{"formula": "BaHf2O6Sr", "sg": "Fm-3m, no. 225", "xc": "DFT (PBE)", "volume [Å³ per atom]": 14.6}
{"formula": "Cu3In", "sg": "P-3m1, no. 164", "xc": "PW91", "remark": "doubtful", "density of states within about 0.2 eV of the Fermi level [states/eV per atom]": 0.310}
{"formula": "Nb3Al5", "sg": "Pmmm", "case": "+1.5% biaxial strain in the (001) plane", "xc": "DFT (PBEsol)", "lattice constant a [Å]": 3.894, "lattice constant b [Å]": 4.082, "lattice constant c [Å]": 8.183, "density [g/cm³]": 5.281, "mean distance to the nearest neighbour [Å]": 2.757, "shortest distance from Al to its first shell of neighbours [Å]": 2.710}
{"formula": "WMoS4", "sg": "P-6m2", "case": "+2% biaxial strain in the (0001) plane", "xc": "PBE+D3(BJ)", "remark": "without LO-TO splitting", "top optical phonon [cm⁻¹]": 458}
{"formula": "Hf3Se8Zr", "sg": "C2/m, no. 12", "case": "+1% (100) biaxial strain", "xc": "r²SCAN+D3(BJ)", "volume [Å³ per atom]": 25.6}
{"formula": "In5Al2PAs6", "sg": "Imm2", "xc": "DFT (PBE)", "remark": "doubtful: it includes the strain energy of another functional's geometry", "energy of formation [eV per atom]": -0.29}
{"formula": "HfRuN2", "sg": "P-3m1", "xc": "r2SCAN meta-GGA", "volume [Å³ per atom]": 11.0}
{"formula": "Ga2GeMgN4", "sg": "Pmm2, no. 25", "case": "-1% (001) biaxial strain", "xc": "DFT (PBE)", "calculated smallest direct gap [eV]": 1.095}